Computed values

HSE06 gives a ZnScMg2(100) slab (space group I4/mmm) (film thickness 11.3 Å) a work function Φ of 3.6 eV. r²SCAN+rVV10 predicts that the (110) surface of CaNi2In2 (space group C2/m) (11.1 Å film) has a work function Φ of 4.2 eV. HISS gives the (100) surface of TiPt5 (space group Cmmm) (9.7 Å film) a work function Φ of 5.1 eV. rev-vdW-DF2 gives a WRh2O6(001) slab (space group P42/mnm) (film thickness 18.0 Å) a work function Φ of 4.7 eV.